Computed values

HSE06+D3 predicts that AgHg2GaTe4 [Pmn2_1, no. 31] has a computed E_gap of 0.79 eV.
r²SCAN gives ordered Na0.5Li0.5SbTe2 [R-3m, no. 166] a total (electronic + ionic) dielectric constant of 167.2.